RhMg6(100) surface (Cmcm)
functional: r²SCAN
surface energy: 0.8 J/m2

YBaO2(11-23) surface (R-3m)
functional: r2SCAN+rVV10
surface energy: 0.8 J/m2

SrB2O4(001) surface (Pbcn)
functional: r2SCAN+rVV10
surface energy: 0.5 J/m2

PaV2Si2C (I4/mmm), (001) surface
functional: r²SCAN
surface energy: 1.9 J/m2

Ir2Co(01-11) surface (P-3m1)
functional: r²SCAN
surface energy: 2.4 J/m2

CaBa2B2N4(0001) surface (R-3m)
functional: r²SCAN
remark: may be polar
surface energy: 1.0 J/m2

Ni2Nb3Si(010) surface (Imma), spin-unpolarized
functional: r²SCAN
surface energy: 2.5 J/m2

InZn4(021) surface (Cmcm)
functional: r²SCAN
remark: perhaps lowered by a distortion
surface energy: 0.6 J/m2

GaFe2B2(114) surface (I4_1/amd)
functional: r²SCAN
surface energy: 2.0 J/m2

Cu5NiCa6As6(11-22) surface (P-62m), spin-unpolarized
functional: r²SCAN
surface energy: 1.0 J/m2

AlCoMgO4(211) surface (P4_122), spin-unpolarized
functional: r²SCAN
remark: may be polar
surface energy: 2.1 J/m2

pyrite-type SnN2(320) surface
functional: r2SCAN+rVV10
surface energy: 2.1 J/m2

Au7Cu11Si2(001) surface (C2/m)
functional: r²SCAN
surface energy: 1.3 J/m2

V2Ca3O8(100) surface (Fddd)
functional: r²SCAN
surface energy: 1.1 J/m2

KCo3O6 (Cmcm), (001) surface
functional: r²SCAN
surface energy: 0.4 J/m2

AlZn2Pt8Ir(113) surface (P4/mmm)
functional: r²SCAN
surface energy: 1.7 J/m2

SnNi4Sc(331) surface (F-43m), spin-unpolarized
functional: r²SCAN
surface energy: 1.8 J/m2

Mn3N(001) surface (Pmma)
functional: r²SCAN
surface energy: 1.0 J/m2

W2As3TeSe3(11-23) surface (P312)
functional: r2SCAN+rVV10
remark: perhaps lowered by a distortion
surface energy: 0.7 J/m2

Al2TmGe2(10-12) surface (P6_3/mmc)
functional: r²SCAN
surface energy: 0.9 J/m2

L12 Ni3Ge(221) surface
functional: r2SCAN+rVV10
surface energy: 2.4 J/m2

GeMo2Te4Cl2(0001) surface (P-3m1)
functional: r2SCAN+rVV10
surface energy: 0.2 J/m2

Ni25Si9(01-12) surface (P-3), spin-unpolarized
functional: r²SCAN
surface energy: 2.3 J/m2

TaNi2Si(21-30) surface (P6_3/mmc), spin-unpolarized
functional: PBEsol
surface energy: 2.8 J/m2